Ca5SnS6 (C2/m), holes by r2SCAN + SOC => maximum power factor divided by relaxation time at 300 K 13 ×10¹⁰ W/(m K² s), maximum power factor divided by relaxation time at 600 K 18 ×10¹⁰ W/(m K² s), maximum power factor divided by relaxation time at 900 K 16 ×10¹⁰ W/(m K² s)